r²SCAN run on AgCdBeInTe₄ (space group I4̄, No. 82) finished: net magnetic moment μ = 0.00 μB per atom
r²SCAN run on CaSn2O5 (space group Cmcm) finished: aa component of the lattice thermal conductivity tensor at 300 K (BTE with r2SCAN force constants) = 5.27 W/mK, b-axis lattice thermal conductivity at 300 K from the Boltzmann transport equation with r2SCAN = 4.29 W/mK, κL,c(300 K) from DFT (r2SCAN) + phonon BTE = 4.44 W/mK, κ-weighted median phonon MFP (r2SCAN, BTE, 300 K) = 16.0 nm, κL (avg., isotopically pure, 300 K, r2SCAN-BTE) = 4.70 W/mK, relative weight of four-phonon processes in the scattering of heat-conducting phonons at 300 K (r2SCAN Boltzmann transport) = 20.9 %
LDA run on Pd₃Se₄ (space group C2/m, No. 12) finished: cell volume per atom = 18.4 Å³ per atom
r2SCAN+rVV10 run on CsRbCdSnTe₄ (space group P4̄2c, No. 112) finished: aa component of the lattice thermal conductivity tensor at 300 K (BTE with r2SCAN force constants) = 0.69 W/mK, b-axis lattice thermal conductivity at 300 K from the Boltzmann transport equation with r2SCAN = 0.69 W/mK, κL,c(300 K) from DFT (r2SCAN) + phonon BTE = 1.28 W/mK, κ-weighted median phonon MFP (r2SCAN, BTE, 300 K) = 19.7 nm, κL (avg., isotopically pure, 300 K, r2SCAN-BTE) = 0.90 W/mK, relative weight of four-phonon processes in the scattering of heat-conducting phonons at 300 K (r2SCAN Boltzmann transport) = 10.1 %
r2SCAN+rVV10 run on Sc2SbTe (space group P63/mmc), (20-21) surface finished: surface energy σ = 0.96 J m-2
r²SCAN run on Na₅Sr₆Mg₇ (space group P3̄m1, No. 164) finished: bulk modulus B = 18 GPa
r2SCAN+rVV10 run on BiGeSbO5 (space group Cc) finished: cell volume per atom = 14.4 Å³ per atom
r2SCAN+rVV10 run on NaAlAs4 (space group Pnma), (101) surface finished: surface energy σ = 0.75 J m-2
r²SCAN run on Sc₃NbB₆ (space group Amm2, No. 38) finished: E_form = -0.79 eV atom⁻¹
r2SCAN+rVV10 run on PtGeTe(201) surface (space group P2₁3, No. 198) finished: surface energy σ = 1.20 J m-2
r²SCAN run on LuTa₇O₁₉ (space group P6̄c2, No. 188) finished: net magnetic moment μ = 0.00 μB per atom
r²SCAN run on Cr₃Al₂Ge₄ (space group Pmmn, No. 59) finished: modulus of rigidity = 68 GPa, Young's modulus E = 168 GPa
r2SCAN, of the electrons alone, at long wavelengths run on perovskite-type RbNbO3 (space group Amm2) finished: birefringence = 0.239, refractive index = 2.156
r²SCAN run on SrZn₂Ga₂N₄ (space group P4/m, No. 83) finished: cell volume per atom = 12.5 Å³ per atom
Boltzmann equation in r2SCAN run on Pt₅SeS₄ (space group P4₂/m, No. 84), temperature: 300 finished: average lattice thermal conductivity at 300 K from the Boltzmann transport equation with r2SCAN = 47.19 W/mK, worst-direction phonon thermal conductivity kph at 300 K (Boltzmann transport, r2SCAN) = 44.74 W/mK, anisotropy factor κ_lat(max)/κ_lat(min) at T = 300 K from the BTE with the r2SCAN meta-GGA = 1.08, mean fractional phonon linewidth at T = 300 K from r²SCAN Boltzmann transport calculations = 0.25 %, relative coherence contribution to the lattice thermal conductivity at 300 K (BTE, r2SCAN) = 0.63 %
r²SCAN run on Zn2Pt3O8 (space group C2/m) finished: E_form = -0.90 eV atom⁻¹